First-principles data

Formula; Symmetry; System; Method; Remark; Work function [eV]; experimental value
NbWSi2C4; P3m1; (11-20) surface, 6.3 Å film; r2SCAN+SOC; -; 4.25; -
Mg3Pd3Ga2; Cmcm, #63; (010) surface plane, 9.9 Å film; hybrid DFT (HSE06); doubtful; 4.07; -
Hf2CSn; R3m; (11-20) surface, 6.6 Å film; DFT (r2SCAN); -; 3.62; -
Ti4Fe5Ga; P4/mmm, #123; (110) surface plane, 4.1 Å film; DFT (PBEsol); doubtful; 4.33; -
LaY2Sc2; P4/mbm; (101) surface, 11.5 Å film; hybrid DFT (HSE06); -; 2.97; -
ZrPd4Zn5; P4/mmm, #123; (110) surface plane, 6.5 Å film; BEEF-vdW; -; 4.61; -
Y3NiGa3Sn2; P-62m, #189; (10-10) surface plane, 6.2 Å film; DFT (PBEsol); -; 3.59; -
Fe4Ni5; I4/mmm, #139; (100) surface plane, 3.8 Å film; HISS; -; 3.94; -
Nb4Ru; C2/m; (110) surface, 12.7 Å film; DFT (r2SCAN); -; 4.05; -
SrPdAgAs2; P4/nmm, #129; (100) surface plane, 6.6 Å film; DFT (PBEsol); -; 4.19; -
Y3Zn2Ga; -; slab model of the (110) surface, about 8 Å thick; hybrid DFT (HSE06); -; 3.70; -
V4Cr5; I4/mmm, #139; (100) surface plane, 8.6 Å film; DFT (PBEsol); -; 4.08; -
SrCaSi; F-43m; (110) surface, 7.8 Å film; vdW-DF-C09; doubtful; 2.44; -
L12 Co3Pd; -; (111) surface plane, 4.1 Å film; v2-sregTM; -; 5.00; -
RuSbP; Pmn21; (010) surface, 11.1 Å film; DFT (PBEsol); -; 4.42; -
Cd6SSe5; Cmmm, #65; (010) surface plane, 16.8 Å film; DFT (PBEsol); doubtful; 5.13; -
MgHf2Ir3; P4/mmm, #123; (101) surface plane, 15.0 Å film; DFT (LDA); -; 3.99; -
Pd6Ag2B; Fm-3m, #225; (111) surface plane, 4.6 Å film; DFT (PBEsol); -; 5.09; -
Mg2Rh3In; P4/mmm, #123; (110) surface plane, 4.4 Å film; rev-vdW-DF2; -; 4.27; -
Mg4ScRh5; P4/mmm, #123; (110) surface plane, 4.4 Å film; DFT (PBEsol); -; 3.81; -
MgIr2Sn2; -; (10-10) film, about 12 Å thick (on the ordered crystal's own axes), with Co for the outermost Ir; DFT (r2SCAN); doubtful; 4.46; -
Ni; Fm-3m; (001) surface, 12.1 Å film; DFT (r2SCAN); -; 4.97; work function 5.22 eV ((001) face)
CuC4N2H4Cl2; -; substitutional Hg impurity at the Cu site in a sheet, 1 in 4; DFT (LDA); doubtful: the run may have ended in a false, metastable or unconverged electronic or spin state; 5.21; -
PtCu3; P6_3/mmc, #194; (0001) surface plane, 8.4 Å film; DFT (PBEsol); -; 5.16; -
MoPt5; -; (010) film, about 12 Å thick, with Au for the outermost Pt; DFT (LDA); -; 5.68; -
V2ZnN; R-3m; (11-20) surface, 7.1 Å film; hybrid DFT (HSE06); -; 3.62; -
Hf5CN4; C2/m; (100) surface, 18.5 Å film; BEEF-vdW; -; 4.12; -
Sc2GeS; R-3m; (10-10) surface, 5.4 Å film; DFT (r2SCAN); -; 3.98; -
Au2Sn2Sb; Cmc2_1, #36; (010) surface plane, 18.8 Å film; DFT (PBEsol); -; 4.45; -
Mn3Ni2; P4/mmm, #123; (110) surface plane, 7.8 Å film; r2SCAN+rVV10; -; 4.45; -
Mg6Pt2Ag; P-3m1, #164; (10-11) surface plane, 3.6 Å film; hybrid DFT (HSE06); -; 3.38; -
Mg2NbPd3; P4/mmm, #123; (101) surface plane, 8.5 Å film; DFT (PBEsol); -; 3.96; -